## zinc orthotitanate [P4_322, No. 95], Fe dopant on a Zn site (FeZn) (4-fold site), 1 out of 8
PBEsol+U results
total magnetic moment per cell: 4 μB
largest single-site spin moment (m_max): 3.707 μB

## LaPdBi2 [C2/m], Sn substituting for Bi (4-fold site), 1 in 16
DFT-HSE06 results
remark: doubtful: it includes the strain energy of another functional's geometry
energy of substitution: -0.06 eV